Calculated properties

reaction MoOCl4* + Al* → MoOCl3* + AlCl* on the Mo(110) surface
functional: RPBE//rev-vdW-DF2
remark: the barrier may be too low, as DFT didn't follow the whole path; no saddle was found on the path
energy of the proposed path's top above the separately adsorbed reactants: 0.16 eV